Computed values

Compound; Symmetry; Case; Functional; Remark; Formation energy [eV]
NbRuIr2; P4/mmm, no. 123; neutral vacant Ir site (VIr), 32-atom cell, from the pure elements; PET-OMat-S (machine-learned potential); -; 3.1
NbW2Mo5; I4/mmm, no. 139; neutral vacant Mo site (VMo) (next to 2 Mo, 2 Nb and 4 W), 32-atom cell, from the pure elements; r2SCAN; -; 3.6
BeZnS2; I-42d, no. 122; neutral vacant S site (VS), 32-atom cell, from the pure elements; HSE06; doubtful: it includes the strain energy of another functional's geometry; 3.9
W2MoGe2Si4; I4mm, no. 107; neutral W-on-Ge antisite defect (WGe) (next to 4 Mo, 5 Si and 1 W), 36-atom cell, from the pure elements; PBEsol; -; 2.9